Simulation summary

compound  space group  method  result
Ba3LaO4  C2/m  r²SCAN  elastic constant C46 -3.0 GPa
Rh5W  Cmmm  r²SCAN  elastic constant C11 449 GPa; elastic constant C12 220 GPa; elastic constant C13 210 GPa; elastic constant C22 447 GPa; elastic constant C23 202 GPa; elastic constant C33 452 GPa